## CsTmZnSe₃ [Cmcm, orthorhombic], Ni_Zn center
r²SCAN+rVV10 with HSE06 band edges results
number of unpaired electrons (q = +1): 3
number of unpaired electrons (q = 0): 2
number of unpaired electrons (q = -1): 1
number of unpaired electrons (q = -2): 0.00

## C₂H₄CdN₈O₂ [P-1, triclinic], Va_N center, site 2i at 0.24 0.89 1.0
r²SCAN+rVV10 with HSE06 band edges results
number of unpaired electrons (q = +1): 0.00
number of unpaired electrons (q = 0): 1
number of unpaired electrons (q = -1): 0.00

## MgCd₂ZnSe₄ [I-4, tetragonal], Va_Mg center
r²SCAN+rVV10 with HSE06 band edges results
remark: further charges may be stable
number of unpaired electrons (q = +2): 0.00
number of unpaired electrons (q = -1): 1
number of unpaired electrons (q = -2): 0.00

## zinc blende BP [F-43m, cubic], Be_B center
r²SCAN with HSE06 band edges results
number of unpaired electrons (q = 0): 1
number of unpaired electrons (q = -1): 0.00

## AgCd₂AlS₄ [I-42m, tetragonal], Cd_Al center
r²SCAN with HSE06 band edges results
remark: further charges may be stable
number of unpaired electrons (q = 0): 1
number of unpaired electrons (q = -1): 0.00

## Tb₃CuSnS₇ [P6₃, hexagonal], Al_Sn center
r²SCAN with HSE06 band edges results
remark: further charges may be stable
number of unpaired electrons (q = 0): 1
number of unpaired electrons (q = -1): 0.00

## Sr₃AlAs₃ [Cmce, orthorhombic], Li_Sr center, site 8f at 0 0.17 0.15
r²SCAN+rVV10 with HSE06 band edges results
remark: further charges may be stable
number of unpaired electrons (q = 0): 1
number of unpaired electrons (q = -1): 0.00

## Ca2Ta2O7 [C2/m], Ti on Ta's site
r²SCAN with HSE06 band edges results
remark: further charges may be stable
number of unpaired electrons (q = +1): 0.00
number of unpaired electrons (q = 0): 1
number of unpaired electrons (q = -1): 0.00

## BeGeN₂ [I-42d, tetragonal], Ge_N center
r²SCAN with HSE06 band edges results
number of unpaired electrons (q = +3): 0.00
number of unpaired electrons (q = +2): 1
number of unpaired electrons (q = +1): 0.00
number of unpaired electrons (q = 0): 1
number of unpaired electrons (q = -1): 0.00

## K₂LiInAs₂ [Cmce, orthorhombic], C_As center, site 8e at 0.25 0.4 0.25
r²SCAN+rVV10 with HSE06 band edges results
number of unpaired electrons (q = +1): 2
number of unpaired electrons (q = 0): 1
number of unpaired electrons (q = -1): 0.00

## Pb2NbO2(SeO3)2Cl [P21], S on Cl's site
r²SCAN with HSE06 band edges results
remark: further charges may be stable
number of unpaired electrons (q = +3): 2
number of unpaired electrons (q = 0): 1
number of unpaired electrons (q = -1): 0.00

## ZrO2 [Pca21], Ta on Zr's site
r²SCAN with HSE06 band edges results
number of unpaired electrons (q = +1): 0.00
number of unpaired electrons (q = 0): 1
number of unpaired electrons (q = -1): 2

## Ba₃P₆O₆N₈ [P-3, trigonal], Mn_Ba center, site 2d at 1/3 2/3 0.11
r²SCAN with HSE06 band edges results
remark: further charges may be stable
number of unpaired electrons (q = 0): 5
number of unpaired electrons (q = -1): 4
number of unpaired electrons (q = -3): 0.00

## brownmillerite-type Ca₂Al₂O₅, Cr_Al center, site 4a at 0 0 0.49
r²SCAN with HSE06 band edges results
number of unpaired electrons (q = +2): 1
number of unpaired electrons (q = +1): 2
number of unpaired electrons (q = 0): 3
number of unpaired electrons (q = -1): 4

## Be2SnSiAs4 [I-4], O on As's site
r²SCAN with HSE06 band edges results
number of unpaired electrons (q = +1): 0.00
number of unpaired electrons (q = 0): 1
number of unpaired electrons (q = -1): 0.00

## BaGeF₆ [R-3m, rhombohedral], O_F center
r²SCAN with HSE06 band edges results
number of unpaired electrons (q = +2): 1
number of unpaired electrons (q = +1): 0.00
number of unpaired electrons (q = 0): 1
number of unpaired electrons (q = -1): 0.00

## Sr₂Si₂Se₅ [P2₁/c, monoclinic], N_Se center, site 4e at 0.09 0.08 0.94
r²SCAN+rVV10 with HSE06 band edges results
remark: further charges may be stable
number of unpaired electrons (q = 0): 1
number of unpaired electrons (q = -1): 0.00

## Mg₃Se₂S [Cc, monoclinic], Fe_Mg center, site 4a at 0.0 0.24 0.51
r²SCAN+rVV10 with HSE06 band edges results
number of unpaired electrons (q = +1): 5
number of unpaired electrons (q = 0): 4
number of unpaired electrons (q = -1): 3

## Y₃IrO₆ [R-3, rhombohedral], Mg_Y center
r²SCAN with HSE06 band edges results
remark: further charges may be stable
number of unpaired electrons (q = 0): 1
number of unpaired electrons (q = -1): 0.00

## RbAuSe [Cmcm], Au vacancy
r²SCAN+rVV10 with HSE06 band edges results
number of unpaired electrons (q = +1): 0.00
number of unpaired electrons (q = 0): 1
number of unpaired electrons (q = -1): 0.00

## pyrochlore Y₂Ge₂O₇ [Fd-3m, cubic], Cl_O center, site 48f at 0.42 0.12 0.12
r²SCAN with HSE06 band edges results
number of unpaired electrons (q = +1): 0.00
number of unpaired electrons (q = 0): 1
number of unpaired electrons (q = -1): 0.00

## calcite-type ScBO₃, Scᵢ center
r²SCAN with HSE06 band edges results
number of unpaired electrons (q = +3): 0.00
number of unpaired electrons (q = +2): 1
number of unpaired electrons (q = +1): 0.00
number of unpaired electrons (q = 0): 1
number of unpaired electrons (q = -1): 2

## scheelite LaNbO₄, La_Nb center
r²SCAN with HSE06 band edges results
remark: further charges may be stable
number of unpaired electrons (q = 0): 0.00
number of unpaired electrons (q = -1): 1
number of unpaired electrons (q = -2): 0.00

## MgZn3O4 [Cm], Li on Zn's site, site 2a at 0.25 0 0.91
r²SCAN with HSE06 band edges results
remark: further charges may be stable
number of unpaired electrons (q = 0): 1
number of unpaired electrons (q = -1): 0.00

## BaPd(SO₄)₂ [C2/m, monoclinic], Hᵢ center
r²SCAN with HSE06 band edges results
number of unpaired electrons (q = +1): 0.00
number of unpaired electrons (q = 0): 1
number of unpaired electrons (q = -1): 0.00

## Ga7AlP8 [F-43m], interstitial P
r²SCAN with HSE06 band edges results
number of unpaired electrons (q = +1): 0.00
number of unpaired electrons (q = 0): 1
number of unpaired electrons (q = -1): 0.00

## SrCu₂O₄ [I4₁/a, tetragonal], Srᵢ center
r²SCAN with HSE06 band edges results
remark: further charges may be stable
number of unpaired electrons (q = +2): 0.00
number of unpaired electrons (q = +1): 1
number of unpaired electrons (q = 0): 0.00

## wurtzite BeO [P63mc], S on O's site
r²SCAN with HSE06 band edges results
remark: further charges may be stable
number of unpaired electrons (q = +4): 0.00
number of unpaired electrons (q = +3): 1
number of unpaired electrons (q = +2): 0.00
number of unpaired electrons (q = +1): 1
number of unpaired electrons (q = 0): 0.00
number of unpaired electrons (q = -2): 0.00

## Li₇TaO₆ [R3, rhombohedral], W_Ta center
r²SCAN with HSE06 band edges results
number of unpaired electrons (q = +1): 0.00
number of unpaired electrons (q = 0): 1
number of unpaired electrons (q = -1): 2
number of unpaired electrons (q = -2): 3

## BaZn3Sn4O12 [Im-3], Zn vacancy
r²SCAN with HSE06 band edges results
number of unpaired electrons (q = +2): 0.00
number of unpaired electrons (q = 0): 0.00
number of unpaired electrons (q = -1): 1
number of unpaired electrons (q = -2): 0.00

## CaCuSb [P63/mmc], La on Ca's site
r²SCAN with HSE06 band edges results
number of unpaired electrons (q = +1): 0.00
number of unpaired electrons (q = 0): 1

## Ca₃Cu₂Zn₂As₄ [P-3m1, trigonal], vanadium on the Zn site
r²SCAN with HSE06 band edges results
number of unpaired electrons (q = 0): 3
number of unpaired electrons (q = -1): 4